Q: What does DFT (r2SCAN) give for an O atom (bonded to 2 In and 1 Ga; 3.16 Å from the defect) at an O vacancy holding one H (charge +1; as H on metal; the missing O was bonded to 2 In and 1 Ga; nearest metals In at 2.0 Å, In at 2.2 Å, Ga at 2.9 Å, Ga at 3.1 Å and Zn at 3.2 Å) in InGaZnO4 in a low-density amorphous state at 5.53 g/cm³ (remark: such values missed their lab check; a learned potential made the glass)?
A: The quadrupole coupling C_Q of ¹⁷O is 5.66 MHz and the field-gradient asymmetry η is 0.29.